DFT results

We ran r2SCAN's bands with HSE06's correction to the gap (with spin-orbit coupling) on Ba3IrC3N3 (P6_3/m) (temperature: 600, carriers: holes, doping: 19) and found that its calculated Eg^SOC is 1.14 eV. When Sr4Zr3TiO12 (P4/mmm) is calculated with HSE06, the calculated Eg^SOC is 3.41 eV, the volumetric mass density is 5.27 g/cm³ and the formation energy ΔEcp relative to the most competing phases is 52 meV per atom. When Ba2Sc2O5 (Ima2) (temperature: 300, carriers: electrons, doping: 19) is calculated with r2SCAN's bands with HSE06's correction to the gap (with spin-orbit coupling), the calculated Eg^SOC is 4.31 eV. We ran r2SCAN's bands with HSE06's correction to the gap (with spin-orbit coupling) on δ-ULu6O12 (temperature: 900, carriers: electrons, doping: 19) and found that its calculated Eg^SOC is 3.42 eV. We ran r2SCAN's bands with HSE06's correction to the gap (with spin-orbit coupling) on ilmenite-type ZnGeO3 (R-3) (temperature: 300, carriers: electrons, doping: 19) and found that its calculated Eg^SOC is 4.37 eV. We ran r2SCANh on Ba4Ti11O26 (P1) and found that its calculated Eg^SOC is 3.94 eV, its volumetric mass density is 4.67 g/cm³ and its formation energy ΔEcp relative to the most competing phases is 23 meV per atom. When ullmannite-type IrBiS (temperature: 600, carriers: electrons, doping: 19) is calculated with r2SCAN's bands with HSE06's correction to the gap (with spin-orbit coupling), the calculated Eg^SOC is 1.26 eV. When GaMg2AgS4 (I-42m) (temperature: 600, carriers: holes, doping: 19) is calculated with r2SCAN's bands with HSE06's correction to the gap (with spin-orbit coupling), the calculated Eg^SOC is 3.25 eV.